DFT results

crystal	space group	method	elastic constant C11 [GPa]	elastic constant C12 [GPa]	elastic constant C13 [GPa]	elastic constant C33 [GPa]	elastic constant C44 [GPa]
MgCuZn2	I4/mmm	PET-MAD-S 1.6 (machine-learned potential)	87.18	97.56	73.55	98.00	35.41